At the HSE06 hybrid DFT level, the complex formed by yttrium incorporated on the zirconium sublattice and nitrogen incorporated on the oxygen sublattice in monoclinic ZrO2 (lowest-energy structure taken separately for each charge) (remark: not checked against measurements) shows a variation in defect formation energy with Fermi level at the top of the valence band, charge state +4, isotropic volume change of -1.5% of 318 meV, a variation in defect formation energy with Fermi level at the top of the valence band, charge state +4, isotropic volume change of +1.5% of -362 meV, a change in defect formation energy at -2% biaxial strain in the (001) plane for charge state +4, with the Fermi level at the VBM of -30 meV, a change in defect formation energy at +2% biaxial strain in the (001) plane for charge state +4, with the Fermi level at the VBM of -402 meV, a formation energy change ΔE_form at the VBM for defect charge +4 (uniaxial stress ∥ [100], -1% strain) of 38 meV and a formation energy change ΔE_form at the VBM for defect charge +4 (uniaxial stress ∥ [100], +1% strain) of -53 meV.
According to HSE06 hybrid DFT, the complex formed by tungsten incorporated on the hafnium sublattice and tin incorporated on the hafnium sublattice in monoclinic HfO2 (lowest-energy structure taken separately for each charge) (remark: not checked against measurements) has a variation in defect formation energy with Fermi level at the top of the valence band, charge state +2, isotropic volume change of -1.5% of -79 meV, a variation in defect formation energy with Fermi level at the top of the valence band, charge state +2, isotropic volume change of +1.5% of 39 meV, a change in defect formation energy at -2% biaxial strain in the (001) plane for charge state +2, with the Fermi level at the VBM of -541 meV, a change in defect formation energy at +2% biaxial strain in the (001) plane for charge state +2, with the Fermi level at the VBM of 309 meV, a formation energy change ΔE_form at the VBM for defect charge +2 (uniaxial stress ∥ [100], -1% strain) of -104 meV and a formation energy change ΔE_form at the VBM for defect charge +2 (uniaxial stress ∥ [100], +1% strain) of 100 meV.
At the HSE06 hybrid DFT level, Y on Al's site next to Zn on Al's site in wurtzite AlN (P63mc) (in its lowest form at each charge) (remark: not checked against measurements) shows a variation in defect formation energy with Fermi level at the top of the valence band, charge state -1, isotropic volume change of -1.5% of 328 meV, a variation in defect formation energy with Fermi level at the top of the valence band, charge state -1, isotropic volume change of +1.5% of -323 meV, a change in defect formation energy at -2% biaxial strain in the (001) plane for charge state -1, with the Fermi level at the VBM of 920 meV, a change in defect formation energy at +2% biaxial strain in the (001) plane for charge state -1, with the Fermi level at the VBM of -963 meV, a change in defect formation energy at -1% strain under uniaxial stress along [100] for charge state -1, most favorable orientation, Fermi level at the VBM of 163 meV and a change in defect formation energy at +1% strain under uniaxial stress along [100] for charge state -1, most favorable orientation, Fermi level at the VBM of -178 meV.
At the HSE06 hybrid DFT level, the complex formed by oxygen incorporated on the carbon sublattice and aluminum incorporated on the silicon sublattice in 3C-SiC (lowest-energy structure taken separately for each charge) (remark: not checked against measurements) shows a variation in defect formation energy with Fermi level at the top of the valence band, charge state +1, isotropic volume change of -1.5% of 21 meV, a variation in defect formation energy with Fermi level at the top of the valence band, charge state +1, isotropic volume change of +1.5% of -23 meV, a change in defect formation energy at -2% biaxial strain in the (001) plane, most favorable orientation, charge state +1, Fermi level at the VBM of 102 meV, a change in defect formation energy at +2% biaxial strain in the (001) plane, most favorable orientation, charge state +1, Fermi level at the VBM of 88 meV, a change in defect formation energy at -1% strain under uniaxial stress along [110] for charge state +1, most favorable orientation, Fermi level at the VBM of 75 meV and a change in defect formation energy at +1% strain under uniaxial stress along [110] for charge state +1, most favorable orientation, Fermi level at the VBM of 24 meV.
According to HSE06 hybrid DFT, Te on As's site next to a vacancy of Ga in CuAu-I ordered InGaAs2 (P-4m2) (an ordered alloy, in its lowest form at each charge) (remark: not checked against measurements) has a variation in defect formation energy with Fermi level at the top of the valence band, charge state -2, isotropic volume change of -1.5% of -35 meV, a variation in defect formation energy with Fermi level at the top of the valence band, charge state -2, isotropic volume change of +1.5% of 20 meV, a change in defect formation energy at -2% biaxial strain in the (001) plane for charge state -2, with the Fermi level at the VBM of -174 meV, a change in defect formation energy at +2% biaxial strain in the (001) plane for charge state -2, with the Fermi level at the VBM of -1 meV, a change in defect formation energy at -1% strain under uniaxial stress along [100] of the tetragonal cell for charge state -2, most favorable orientation, Fermi level at the VBM of -112 meV and a change in defect formation energy at +1% strain under uniaxial stress along [100] of the tetragonal cell for charge state -2, most favorable orientation, Fermi level at the VBM of -48 meV.
According to HSE06 hybrid DFT, the complex formed by germanium incorporated on the aluminum sublattice and calcium incorporated on the aluminum sublattice in α-Al2O3 (lowest-energy structure taken separately for each charge) (remark: not checked against measurements) has a formation energy change ΔE_form of the defect in charge state 0 for a -1.5% hydrostatic change in cell volume of 317 meV, a formation energy change ΔE_form of the defect in charge state 0 for a +1.5% hydrostatic change in cell volume of -310 meV, a ΔE_form (-2% biaxial strain, (001) plane, q = 0) of 831 meV, a ΔE_form (+2% biaxial strain, (001) plane, q = 0) of -796 meV, a ΔE_form (-1% strain, uniaxial stress ∥ [100], q = 0, most stable orientation) of 142 meV and a ΔE_form (+1% strain, uniaxial stress ∥ [100], q = 0, most stable orientation) of -143 meV.
At the HSE06 hybrid DFT level, the complex formed by tin incorporated on the silicon sublattice and boron incorporated on the silicon sublattice in α-quartz SiO2 (lowest-energy structure taken separately for each charge) (remark: not checked against measurements) shows a variation in defect formation energy with Fermi level at the top of the valence band, charge state -1, isotropic volume change of -1.5% of -7 meV, a variation in defect formation energy with Fermi level at the top of the valence band, charge state -1, isotropic volume change of +1.5% of 8 meV, a change in defect formation energy at -2% biaxial strain in the (001) plane for charge state -1, with the Fermi level at the VBM of 11 meV, a change in defect formation energy at +2% biaxial strain in the (001) plane for charge state -1, with the Fermi level at the VBM of -14 meV, a change in defect formation energy at -1% strain under uniaxial stress along [100] for charge state -1, most favorable orientation, Fermi level at the VBM of -38 meV and a change in defect formation energy at +1% strain under uniaxial stress along [100] for charge state -1, most favorable orientation, Fermi level at the VBM of -40 meV.
According to HSE06 hybrid DFT, iron incorporated on the aluminum sublattice in rhombohedral LaAlO3 (lowest-energy structure taken separately for each charge) (remark: rough, as the host's stress is far from linear; the supercell may bias an open shell's anisotropy; not checked against measurements) has a formation energy change ΔE_form of the defect in charge state 0 for a -1.5% hydrostatic change in cell volume of 128 meV, a formation energy change ΔE_form of the defect in charge state 0 for a +1.5% hydrostatic change in cell volume of -123 meV, a ΔE_form (+2% biaxial strain, (001) plane, q = 0) of -279 meV, a ΔE_form (-1% strain, uniaxial stress ∥ [100], q = 0, most stable orientation) of 28 meV and a ΔE_form (+1% strain, uniaxial stress ∥ [100], q = 0, most stable orientation) of -36 meV.
According to HSE06 hybrid DFT, Al on C's site next to interstitial C in C (Fd-3m) (in its lowest form at each charge) (remark: the spin is unsure) has a variation in defect formation energy with Fermi level at the top of the valence band, charge state -1, isotropic volume change of -1.5% of 909 meV, a variation in defect formation energy with Fermi level at the top of the valence band, charge state -1, isotropic volume change of +1.5% of -890 meV, a change in defect formation energy at -2% biaxial strain in the (001) plane, most favorable orientation, charge state -1, Fermi level at the VBM of 1209 meV, a change in defect formation energy at +2% biaxial strain in the (001) plane, most favorable orientation, charge state -1, Fermi level at the VBM of -2746 meV, a change in defect formation energy at -1% strain under uniaxial stress along [110] for charge state -1, most favorable orientation, Fermi level at the VBM of 257 meV and a change in defect formation energy at +1% strain under uniaxial stress along [110] for charge state -1, most favorable orientation, Fermi level at the VBM of -751 meV.
At the HSE06 hybrid DFT level, Ga on Mg's site next to Sc on Mg's site in MgO (Fm-3m) (in its lowest form at each charge) (remark: the supercell may bias an open shell's anisotropy; not checked against measurements) shows a variation in defect formation energy with Fermi level at the top of the valence band, charge state -1, isotropic volume change of -1.5% of 304 meV, a variation in defect formation energy with Fermi level at the top of the valence band, charge state -1, isotropic volume change of +1.5% of -297 meV, a change in defect formation energy at -2% biaxial strain in the (001) plane, most favorable orientation, charge state -1, Fermi level at the VBM of 473 meV, a change in defect formation energy at -1% strain under uniaxial stress along [110] for charge state -1, most favorable orientation, Fermi level at the VBM of 43 meV and a change in defect formation energy at +1% strain under uniaxial stress along [110] for charge state -1, most favorable orientation, Fermi level at the VBM of -202 meV.
According to HSE06 hybrid DFT, the complex formed by interstitial lithium and lithium incorporated on the gallium sublattice in wurtzite GaN (lowest-energy structure taken separately for each charge) (remark: not checked against measurements) has a variation in defect formation energy with Fermi level at the top of the valence band, charge state -1, isotropic volume change of -1.5% of 70 meV, a variation in defect formation energy with Fermi level at the top of the valence band, charge state -1, isotropic volume change of +1.5% of -77 meV, a change in defect formation energy at -2% biaxial strain in the (001) plane for charge state -1, with the Fermi level at the VBM of 123 meV, a change in defect formation energy at +2% biaxial strain in the (001) plane for charge state -1, with the Fermi level at the VBM of -316 meV, a change in defect formation energy at -1% strain under uniaxial stress along [100] for charge state -1, most favorable orientation, Fermi level at the VBM of -33 meV and a change in defect formation energy at +1% strain under uniaxial stress along [100] for charge state -1, most favorable orientation, Fermi level at the VBM of -74 meV.
According to HSE06 hybrid DFT, cobalt incorporated on the tin sublattice in cassiterite (SnO2) (lowest-energy structure taken separately for each charge) (remark: the spin is unsure; the supercell may bias an open shell's anisotropy; not checked against measurements) has a variation in defect formation energy with Fermi level at the top of the valence band, charge state +1, isotropic volume change of -1.5% of -206 meV, a variation in defect formation energy with Fermi level at the top of the valence band, charge state +1, isotropic volume change of +1.5% of 189 meV, a change in defect formation energy at -2% biaxial strain in the (001) plane for charge state +1, with the Fermi level at the VBM of -352 meV, a change in defect formation energy at +2% biaxial strain in the (001) plane for charge state +1, with the Fermi level at the VBM of 218 meV, a formation energy change ΔE_form at the VBM for defect charge +1 (uniaxial stress ∥ [100], -1% strain) of -33 meV and a formation energy change ΔE_form at the VBM for defect charge +1 (uniaxial stress ∥ [100], +1% strain) of 27 meV.